DFT results

compound	case	theory	remark	result
a-InGaZnO$_{4}$	O atom (bonded to 2 Ga and 1 Zn; to 1 In, 1 Ga and 1 Zn without the defect; 3.66 Å from the defect) at an O vacancy holding two H (charge 0; as one H on metal and a hydroxyl; the missing O was bonded to 3 In; nearest metals In at 2.0 Å, In at 2.1 Å, In at 2.3 Å, Zn at 3.0 Å and Zn at 3.2 Å)	r²SCAN	such values missed their lab check; a learned potential made the glass; it may ionize in a larger cell; includes a lasting rearrangement of the glass	nuclear quadrupole coupling constant C_Q of ¹⁷O 4.69 MHz; EFG asymmetry parameter η 0.26
amorphous In-Ga-Zn oxide (In:Ga:Zn = 1:1:4)	O atom (bonded to 1 In, 1 Ga and 2 Zn; 2.89 Å from the defect) at an O vacancy (charge +2; the missing O was bonded to 1 In, 1 Ga and 1 Zn; nearest metals In at 2.3 Å, Zn at 2.5 Å, Ga at 2.7 Å, In at 3.4 Å and In at 3.5 Å)	HSE06 on r²SCAN geometries	such values missed their lab check; a learned potential made the glass; the sign means little, as η is near 1	nuclear quadrupole coupling constant C_Q of ¹⁷O 2.98 MHz
amorphous multicomponent oxide with In, Ga and Zn cations in a mole ratio of 5:1:6	O atom (bonded to 3 In and 1 Zn; 3.18 Å from the defect) at an O vacancy (charge +2; the missing O was bonded to 1 In and 3 Zn; nearest metals Zn at 2.0 Å, In at 2.3 Å, Zn at 2.4 Å, Zn at 2.5 Å and In at 3.6 Å)	r²SCAN	such values missed their lab check; a learned potential made the glass	nuclear quadrupole coupling constant C_Q of ¹⁷O 2.67 MHz; EFG asymmetry parameter η 0.30
amorphous In-Zn oxide (In:Zn = 1:3)	O atom (bonded to 1 In and 3 Zn; 1.89 Å from the defect) at an O vacancy (charge +2; the missing O was bonded to 1 In and 3 Zn; nearest metals Zn at 2.0 Å, Zn at 2.3 Å, In at 2.6 Å, Zn at 2.7 Å and Zn at 3.3 Å)	HSE06 on r²SCAN geometries	such values missed their lab check; a learned potential made the glass	nuclear quadrupole coupling constant C_Q of ¹⁷O 2.32 MHz
amorphous multicomponent oxide with In, Ga and Zn cations in a mole ratio of 2:2:1	O atom (bonded to 2 In and 1 Ga; 3.39 Å from the defect) at interstitial H (charge -1; as a hydroxyl; nearest metals Zn at 2.4 Å, Ga at 2.5 Å, In at 2.5 Å, In at 3.0 Å and Ga at 3.2 Å)	LAK on r²SCAN geometries	such values missed their lab check; a learned potential made the glass; it may ionize in a larger cell; metals trap two of the electrons, and in HSE06 such forms are almost never as stable as charge +1	nuclear quadrupole coupling constant C_Q of ¹⁷O 4.97 MHz
amorphous In-Zn mixed oxide with a molar In-to-Zn ratio of 2:1	O atom (bonded to 3 In and 1 Zn at 2.02 to 2.24 Å), non-defective cell, melt-quench realization 1	LAK on r²SCAN geometries	such values missed their lab check; a learned potential made the glass	nuclear quadrupole coupling constant C_Q of ¹⁷O -1.89 MHz
amorphous multicomponent oxide with In, Ga and Zn cations in a mole ratio of 4:2:3	O atom (bonded to 1 In, 1 Ga and 1 Zn at 1.87 to 2.04 Å), non-defective cell, melt-quench realization 6	r²SCAN	such values missed their lab check; a learned potential made the glass	nuclear quadrupole coupling constant C_Q of ¹⁷O 5.03 MHz; EFG asymmetry parameter η 0.34
amorphous multicomponent oxide with In, Ga and Zn cations in a mole ratio of 3:1:1	O atom (bonded to 2 In, 1 Ga and 1 Zn; 3.97 Å from the defect) at interstitial H (charge -1; as a hydroxyl; nearest metals In at 2.6 Å, In at 2.6 Å, In at 3.2 Å, Ga at 3.3 Å and Zn at 3.7 Å)	HSE06 on r²SCAN geometries	such values missed their lab check; a learned potential made the glass; metals trap two of the electrons, and in HSE06 such forms are almost never as stable as charge +1; the sign means little, as η is near 1	nuclear quadrupole coupling constant C_Q of ¹⁷O -2.02 MHz
amorphous multicomponent oxide with In, Ga and Zn cations in a mole ratio of 2:1:1	O atom (bonded to 2 In and 1 Ga at 1.91 to 2.15 Å), non-defective cell, melt-quench realization 4	HSE06 on r²SCAN geometries	such values missed their lab check; a learned potential made the glass	nuclear quadrupole coupling constant C_Q of ¹⁷O 6.19 MHz